{"compound": "SrPbO2", "space_group": "P4/mmm, tetragonal", "method": "GGA-PBE", "lowest ω_opt(Γ) (< 0 if imaginary) [cm^-1]": -96.77}